Calculated properties

r2SCAN run on AuCu3Ca2As4 (P-4m2) finished: volume-normalised absorption cross-section of a small spherical particle in water over 400–700 nm = 16 μm²/μm³, volume-normalised absorption cross-section of a small spherical particle in water over 700–1350 nm = 7.9 μm²/μm³
r2SCAN run on Sn6YSr (P4/mmm) finished: volume-normalised absorption cross-section of a small spherical particle in water over 400–700 nm = 11 μm²/μm³, volume-normalised absorption cross-section of a small spherical particle in water over 700–1350 nm = 2.2 μm²/μm³
r2SCAN run on Pt2Mg4Y (P42/mnm) finished: volume-normalised absorption cross-section of a small spherical particle in water over 400–700 nm = 24 μm²/μm³, volume-normalised absorption cross-section of a small spherical particle in water over 700–1350 nm = 4.8 μm²/μm³
r2SCAN run on Zn2Au2Cu3 (C2/m) finished: volume-normalised absorption cross-section of a small spherical particle in water over 400–700 nm = 27 μm²/μm³, volume-normalised absorption cross-section of a small spherical particle in water over 700–1350 nm = 1.8 μm²/μm³
r2SCAN run on Rh4BaP2 (P42/mnm) finished: volume-normalised absorption cross-section of a small spherical particle in water over 400–700 nm = 17 μm²/μm³, volume-normalised absorption cross-section of a small spherical particle in water over 700–1350 nm = 3.7 μm²/μm³
r2SCAN run on AgPt (P-6m2) finished: volume-normalised absorption cross-section of a small spherical particle in water over 400–700 nm = 21 μm²/μm³, volume-normalised absorption cross-section of a small spherical particle in water over 700–1350 nm = 4.1 μm²/μm³
r2SCAN run on YRuZn (Pnma) finished: volume-normalised absorption cross-section of a small spherical particle in water over 400–700 nm = 13 μm²/μm³, volume-normalised absorption cross-section of a small spherical particle in water over 700–1350 nm = 4.0 μm²/μm³
r2SCAN run on InRuScY (P4mm) finished: volume-normalised absorption cross-section of a small spherical particle in water over 400–700 nm = 15 μm²/μm³, volume-normalised absorption cross-section of a small spherical particle in water over 700–1350 nm = 4.9 μm²/μm³
r2SCAN run on Sn2InIr2RhY3 (Amm2) finished: volume-normalised absorption cross-section of a small spherical particle in water over 400–700 nm = 14 μm²/μm³, volume-normalised absorption cross-section of a small spherical particle in water over 700–1350 nm = 6.8 μm²/μm³
r2SCAN run on SrCrCuAs2 (I-4m2) finished: volume-normalised absorption cross-section of a small spherical particle in water over 400–700 nm = 12 μm²/μm³, volume-normalised absorption cross-section of a small spherical particle in water over 700–1350 nm = 11 μm²/μm³
r2SCAN run on Y4LaSe5 (C2/m) finished: volume-normalised absorption cross-section of a small spherical particle in water over 400–700 nm = 50 μm²/μm³, volume-normalised absorption cross-section of a small spherical particle in water over 700–1350 nm = 6.8 μm²/μm³
r2SCAN run on IrY2 (Pnma) finished: volume-normalised absorption cross-section of a small spherical particle in water over 400–700 nm = 16 μm²/μm³, volume-normalised absorption cross-section of a small spherical particle in water over 700–1350 nm = 5.9 μm²/μm³